DFT results

a vacancy of O at the 180° domain wall on (010) in polar orthorhombic (Pca21) HfO2, with the tetragonal pattern kept and the polar layers in register, at -2% biaxial strain across the polar axis, charge +2, defect at (0.25, 0.75, 0.25) of the non-polar parent's cell, 3-fold O site, one defect per 52 Å² of wall; HSE06 on r2SCAN+rVV10 geometries (remark: not checked against measurements; the two domains differ here, though by symmetry they shouldn't; the periodic cell distorts the wall's potential step; uncorrected for its images' field, which can attract the wall); magnitude of ΔE between the domains on either side of the wall: 0.041 eV
amorphous Ga$_2$O$_3$, Ga atom (neighbours O at 1.83, 1.83, 1.86 and 1.88 Å; nearest metal Ga at 2.82 Å; 4.97 Å from the defect) at an O vacancy holding one H (charge 0; as H on metal; the missing O was bonded to 3 Ga; nearest metals Ga at 1.9 Å, Ga at 2.1 Å, Ga at 2.3 Å, Ga at 3.1 Å and Ga at 3.1 Å); r2SCAN meta-GGA (remark: a learned potential made the glass; this form is never the stable one in HSE06); integrated s spin density within the atom's PAW sphere: 0.006 electrons; p spin population ρ$_p$ inside the atom's PAW sphere: 0.004 electrons; on-site d spin population (PAW sphere): 0.001 electrons
Al$_2$Se$_2$Te monolayer, α-In$_2$Se$_3$ structure, selenium-aluminum-tellurium-aluminum-selenium from the bottom, relaxed starting from the polar arrangement, bottom metal 4-fold, top metal 6-fold coordinated; GGA-PBEsol (remark: not checked against measurements; another form is lower than the polar one); in-plane lattice parameter a: 3.826 Å; vertical distance between the topmost and bottommost atoms: 6.58 Å; z$_X$,mid − (z$_{M1}$ + z$_{M2}$)/2: 0.392 Å; out-of-plane 2D polarisation (positive upwards): -13.61 pC/m; electrostatic potential offset of the upper vacuum from the lower vacuum: -1.538 V
Cl-covered Si$_{0.5}$Ge$_{0.5}$(100) surface (2×1, 1 Cl on each dimer atom), etch step (*Si)2SiCl2 + HCl(g) → (*Si)SiCl3 + *SiH (HCl breaking the Si-Si back bond; once the site has reacted with 1 Cl2), attack on the 2.33 Å bond of Si, initial distances to Cl, Cl, Si and Si of 2.04, 2.06, 2.33 and 2.33 Å respectively, 1.22 nm² slab cell; transition-state theory on HSE06-D3(BJ)//r2SCAN+rVV10 with a ωB97M-V cluster correction (remark: r2SCAN+rVV10 missed its lab check on barriers; includes the strain of a crowded layer; one random arrangement of the alloy); base-10 logarithm of the reaction rate in s⁻¹ per unoccupied site, starting from the gaseous reactant at 1 Torr and 25 °C: -29.7; base-10 logarithm of the reaction rate in s⁻¹ per unoccupied site, starting from the gaseous reactant at 1 Torr and 250 °C: -15.9; base-10 logarithm of the reaction rate in s⁻¹ per unoccupied site, starting from the gaseous reactant at 1 Torr and 600 °C: -8.5; log10 of the rate constant in s⁻¹ for reaction from the adsorbed state at 25 °C: -23.3; log10 of the rate constant in s⁻¹ for reaction from the adsorbed state at 250 °C: -8.6
α-cristobalite SiO2(101) with 4.9 single silanols per nm², band of the Hf-O stretch of OH bonded to Hf (mixed with the motion of the slab's own bonds; one mode per cell) at the reacting site after the step O-HfBr3* + H2O → O-HfBr2(OH)* + HBr (earlier: HfBr4 binds at O-H and loses Br as HBr), 1.6 nm² cell; rev-vdW-DF2 (remark: the product may have lower forms); mean length of the bonds involved in the stretch: 1.917 Å
amorphous oxide with a metal composition of In:Ga:Zn = 5:1:3, Zn atom (bonded to 3 O and 1 H; to 4 O without the defect; 1.73 Å from the defect) at an O vacancy holding two H (charge 0; as two H on metals; the missing O was bonded to 2 In and 2 Zn; nearest metals In at 2.1 Å, Zn at 2.3 Å, In at 2.4 Å, Zn at 2.6 Å and Zn at 3.7 Å); r2SCAN meta-GGA (remark: not checked against measurements; a learned potential made the glass; with the core hole its sign may differ); Zn 1s BE shift (initial state only) vs. mean Zn BE of the defect-free film: 0.61 eV; initial-state Zn 1s core-level binding energy shift relative to the same atom in the defect-free structure: 0.27 eV
SiH2Cl2 adsorbed on fluorinated MgO(111), with 13.1 bridging F per nm², coverage 1.09 per nm², intact; HSE06-D3//r2SCAN+rVV10 (remark: not checked against measurements); adsorption energy, negative when adsorption is favourable: -0.46 eV
amorphous GaZnO_x (Ga/Zn = 2/1), Zn atom (with a share of the trapped electrons; neighbours O at 2.00, 2.01 and 2.08 Å; nearest metal Zn at 2.39 Å; 2.55 Å from the defect) at interstitial H (charge -1; as a hydroxyl; nearest metals Ga at 2.4 Å, Zn at 2.5 Å, Zn at 3.1 Å, Ga at 3.1 Å and Zn at 3.2 Å); HSE06 on r2SCAN geometries (remark: such values missed their lab check; a learned potential made the glass; it may ionize in a larger cell; metals trap two of the electrons); zinc-67 quadrupolar coupling C_Q: -18.7 MHz; quadrupole asymmetry parameter η: 0.53
clean Ru(0001) surface, Cl atom (bonded to Al, and to Ru of the surface; one of 2 alike) of intact adsorbed AlMeCl2, adsorbate coverage of 0.99 per nm²; r2SCAN on r2SCAN+rVV10 geometries (remark: at best metastable, as a reacted form is lower); ground-state q$_{Bader}$(Cl): -0.69 e; Bader charge of Cl with the core hole (hole charge included): -0.09 e; ΔN$_{Bader}$ of the adsorbate (core-hole state minus ground state, overestimates charge transfer): 0.55
the reaction SiHCl3* → SiCl3* + H* on Si-terminated tetragonal MoSi2(112) precovered with 8.1 CO per nm², 1.24 nm² cell; RPBE//rev-vdW-DF2 (remark: the surface itself rearranges; the layer rearranges into a lower form than its reference; an adsorbed state may be short-lived; the layer has a lower arrangement that the search missed; counts from the reactant's rearranged layer; the top may be too high, as its layer is in a higher form than the reactant's; may include a further rebuilding of the surface; only an estimate, as no saddle converged; the reactant is unbound in this method, so this means little); energy barrier for the surface reaction from the adsorbed initial state: 0.75 eV
the aqueous cleavage of the Ge-H bond of Ge(SiH3)3-H (a cluster model of SiGe) by HF2⁻ with NH4⁺, 3 further explicit waters, etchant at 1 mol/L, its parts already together, direct path with no adduct; PBE0-D3(BJ)/SMD//B3LYP-D4 (remark: this method missed its lab check; the change with temperature is unreliable; ωB97M-V's barriers for Ge and SiGe are far above those from measured etch rates); lg(k/s⁻¹) per bond from Eyring theory at 80 °C and c(preassociated etchant) = 1 mol/L: -8.7
bixbyite In$_2$O$_3$ [Ia$\bar{3}$], oxygen-site bromine (Br$_{O}$), M$_{tot}$ = 0 μ_B at q = +3, M$_{tot}$ = 1 μ_B at q = +2; HSE06 hybrid DFT (remark: the host itself traps this carrier about as well); (3+/2+) thermodynamic transition level above the valence band edge: 0.34 eV; (3+/2+) thermodynamic transition level below the conduction band edge: 2.26 eV
amorphous InZnO_x (In/Zn = 1/2), O atom (of a hydroxyl; neighbours Zn at 2.01 Å (which has 3 O), In at 2.12 Å (5 O), In at 2.62 Å (7 O); H at 0.993 Å; 0.99 Å from the defect) at an O vacancy holding two H (charge +2; as one H on metal and a hydroxyl; the missing O was bonded to 1 In and 3 Zn; nearest metals Zn at 1.9 Å, Zn at 2.0 Å, In at 2.2 Å, Zn at 2.2 Å and Zn at 2.8 Å); r2SCAN meta-GGA (remark: such values missed their lab check; a learned potential made the glass; the sign means little, as η is near 1); oxygen-17 quadrupolar coupling C_Q: 4.69 MHz; quadrupole asymmetry parameter η: 0.92
single Co adatom on Cu(100) with both in-plane lattice constants reduced by 3%; transition-state theory on PBEsol with r2SCAN+rVV10's prefactor (remark: not checked against measurements; the prefactor is assumed, and may be tenfold off); k$_{ex}$ per path, adatom ↔ surface atom (T = 25 °C): 1.9e-07 s⁻¹; k$_{ex}$ per path, adatom ↔ surface atom (T = 100 °C): 0.0014 s⁻¹; k$_{ex}$ per path, adatom ↔ surface atom (T = 250 °C): 37 s⁻¹; k$_{ex}$ per path, adatom ↔ surface atom (T = 400 °C): 10000 s⁻¹
reaction 76/5 Ti5Si3(s) + Ti(CH3)2Cp2(g) → 57/5 Ti5Si4(s) + 8 TiH2(s) + 12 TiC(s); r2SCAN+rVV10//rev-vdW-DF2 (remark: this method missed its lab check, putting depositions too far uphill); electronic reaction energy ΔE$_r$: -23.09 eV; free energy of reaction, ΔG$_r$, at 200 °C and a partial pressure of 1 bar for each gas: -21.93 eV; free energy of reaction, ΔG$_r$, at 300 °C and a partial pressure of 1 bar for each gas: -21.42 eV; free energy of reaction, ΔG$_r$, at 400 °C and a partial pressure of 1 bar for each gas: -20.89 eV
heavily doped InGaZnO$_4$ (R3m) in which 1.4×10²¹ arsenic atoms per cm³ replace 11.1% of the gallium atoms, Ga/Zn layer-ordered crystal, periodic neutral dopants on C$_s$ sites, pristine r2SCAN cell, no SOC; TASK on r2SCAN geometries (remark: not checked against measurements; another form is close in energy, and other methods may prefer it); ΔE$_V$ on doping (host-core aligned): -0.004 eV; VBM spectral weight: 99 %; As-projected weight of the valence-band edge: 0.1 %
clean InP(110) surface after uptake of 2.7 Br atoms/nm², reaction Br(g) → Br(surface), surface unit cell of 1.47 nm²; RPBE//r2SCAN+rVV10 (remark: r2SCAN+rVV10 missed its lab check on metals; a rebuilt layer, which a real surface needn't reach); mean differential reaction energy over the range from zero to this coverage: -2.45 eV
Ti adatom on a free-standing 1H-MoS$_2$ monolayer with a single top-side S vacancy, biaxially stretched by 4%, at the energy maximum along the penetration reaction coordinate; r2SCAN+rVV10; Δz from the sheet mid-plane (positive upward): 0.75 Å; Ti Bader charge: 1.38 e; Hirshfeld-partitioned spin magnetization on Ti: 0.22 μB; total magnetic moment: 0.0 μB; nearest-neighbor Ti–S distance: 2.40 Å; nearest-neighbor Ti–Mo distance: 2.53 Å
amorphous In-Ga-Zn oxide (In:Ga:Zn = 1:3:2), O atom (bonded to 1 In, 1 Ga and 1 Zn; 3.81 Å from the defect) at an O vacancy (charge 0; the missing O was bonded to 2 Ga and 1 Zn; nearest metals Ga at 1.5 Å, Ga at 1.5 Å, Zn at 2.0 Å, Ga at 2.9 Å and Zn at 3.5 Å); r2SCAN meta-GGA (remark: not checked against measurements; a learned potential made the glass; with the core hole its sign may differ); O 1s BE shift (initial state only) vs. mean O BE of the defect-free film: -0.50 eV; initial-state O 1s core-level binding energy shift relative to the same atom in the defect-free structure: -0.04 eV
AlClF2 adsorbed on Al-terminated Ni2Al3(10-11); RPBE//rev-vdW-DF2 (remark: the same calculation in rev-vdW-DF2 missed its lab check on binding energies); free energy of adsorption with harmonic vibrational contributions at 200 °C and 10 Pa: -0.70 eV; free energy of adsorption with harmonic vibrational contributions at 300 °C and 10 Pa: -0.44 eV; free energy of adsorption with harmonic vibrational contributions at 400 °C and 10 Pa: -0.18 eV
amorphous In-Ga-Zn oxide (In:Ga:Zn = 1:2:1), O atom (bonded to 2 Ga and 1 Zn at 1.83 to 1.94 Å), defect-free, quenched sample 6; LAK on r2SCAN geometries (remark: such values missed their lab check; a learned potential made the glass); oxygen-17 quadrupolar coupling C_Q: 3.81 MHz
initially bare α-MoO$_3$(010) slab carrying 10.8 adsorbed HCl per nm², surface unit cell of 1.29 nm²; rev-vdW-DF2//r2SCAN+rVV10 (remark: a rebuilt layer, which a real surface needn't reach; the slab may be too thin); modification-induced vacuum level shift, measured against the potential deep inside the slab: -0.60 eV
Si(111)–SiO$_2$ interface, Si atom (bonded to 3 O at 1.61 to 1.63 Å and 1 Si at 2.33 Å; 1.2 Å from the defect's centre; 2.3 Å into the amorphous SiO2 from the interface) at an O vacancy (charge 0; 2.5 Å into the amorphous SiO2 from the interface) in a stack; HSE06 ΔSCF (remark: atoms' shifts narrowly missed their lab check; one small model of the interface; the frozen core made Si's shifts 12% too large in test molecules; includes this model's interface dipole); silicon 2p core-electron binding energy relative to its average inside the Si with the defect absent: 2.70 eV
MoO2(acac)2 adsorbed on Mo(111), acac: acetylacetonate; detailed balance with unit sticking on rev-vdW-DF2 (remark: this method missed its lab check on binding energies; some starts fell apart, so it may be short-lived); log10(k$_d$/s⁻¹) for desorption at 200 °C: -52.7; log10(k$_d$/s⁻¹) for desorption at 300 °C: -39.5; log10(k$_d$/s⁻¹) for desorption at 400 °C: -30.3
Si(111)(2×2) + 10.4 I/nm², adsorbed on the bare adatom–rest-atom surface, surface unit cell of 1.53 nm²; RPBE//r2SCAN+rVV10 (remark: a rebuilt layer, which a real surface needn't reach; r2SCAN+rVV10 missed its lab check on level shifts); modification-induced vacuum level shift, measured against the potential deep inside the slab: 0.51 eV
a-La$_2$Si$_2$O$_7$, reaction La-O + HCl → La-Cl + H-O of one molecule with one La-O bond, for one 2.51 Å bond chosen as representative, with 7 O around the La under attack and 1 Si plus 2 La around the leaving O, at 97° and 136° to the bond; r2SCAN+rVV10 (remark: this method missed its lab check on reaction energies; a learned potential made the glass; other bonds change too; the search is unsure in glasses with a metal; the molecule falls apart with no barrier; the attacked bond doesn't fully break; includes a lasting rearrangement of the glass); ΔG$_{rxn}$ (25 °C, each gas at 1 bar): 0.73 eV; ΔG$_{rxn}$ (400 °C, each gas at 1 bar): 1.32 eV; ΔG$_{rxn}$ (900 °C, each gas at 1 bar): 2.09 eV
bond-breaking step that turns adsorbed Hf(NH$_2$)F into adsorbed Hf(NH)F plus hydrogen adatom on Hf/N-terminated HfN(100); RPBE//rev-vdW-DF2 (remark: the barrier may be too low, as DFT didn't follow the whole path); energy barrier for the surface reaction from the adsorbed initial state: 0.89 eV
amorphous InGaO_x (In/Ga = 1/2), O atom (of a hydroxyl; neighbours Ga at 1.85 Å (which has 4 O), In at 2.15 Å (6 O); H at 0.974 Å; 0.97 Å from the defect) at interstitial H (charge +1; as a hydroxyl; nearest metals Ga at 2.4 Å, In at 2.6 Å, In at 2.7 Å, In at 3.0 Å and Ga at 3.1 Å); LAK with a full core hole on r2SCAN geometries (remark: such values missed their lab check; a learned potential made the glass); defect-induced shift of the same atom's O K-edge onset: 2.23 eV; shift of the intensity-weighted mean energy of the O K-edge absorption vs. the same atom with the defect absent: 1.17 eV
4H-SiC, carbon-site fluorine next to silicon-site boron (F$_{C}$–B$_{Si}$), 4H polytype, charge +1, spin 1/2, on the hexagonal site of Si and the quasi-cubic site of C, about C1 symmetry, nucleus: Si with 1 F at 1.83 Å and 3 C at 1.83 to 1.85 Å, 3.47 Å from the atom with the most spin; DD-PBE0 on HSE06 geometries (remark: this charge is never the stable one); site spin magnetisation (Voronoi-cell integration): 0.037 electrons
yttrium-doped ZrO$_2$, antipolar orthorhombic phase (Pbca), 12.5% of cation sites doped, 3.12% of oxygen sites vacant as compensation, film constrained in plane to the (111) net of the polar phase, biaxially strained by 0%, own lowest-energy orientation, alloy modeled by one Zr$_{28}$Y$_4$O$_{62}$ SQS; r2SCAN+rVV10; mean net Bader charge of Y: 2.25 e; mean net Bader charge of Zr: 2.68 e; mean net Bader charge of O: -1.36 e
m-ZrO$_2$, zirconium-site silicon next to zirconium-site hafnium (Si$_{Zr}$–Hf$_{Zr}$), charge -1, spin 1/2, about C1 symmetry, nucleus: O with 3 Zr at 2.08 to 2.14 Å, 2.84 Å from the atom with the most spin; HSE06 hybrid DFT; ¹⁷O hyperfine coupling (A$_{xx}$ + A$_{yy}$ + A$_{zz}$)/3: -38.8 MHz; A$_{dip}$(¹⁷O) (A∥ = A$_{iso}$ + 2A_dip): -3.80 MHz; quadrupolar coupling constant χ of oxygen-17: 0.88 MHz; η: 0.52; site spin magnetisation (Voronoi-cell integration): 0.046 electrons; PAW-sphere s spin population of the atom: 0.004 electrons
gas-phase dissociation TiCl3(hfac)⁺ → TiCl3 + hfac⁺ (rearranged), hfac: hexafluoroacetylacetonato; ωB97M-V//ωB97X-D3(BJ) (remark: not checked against measurements); 0 K dissociation energy: 3.49 eV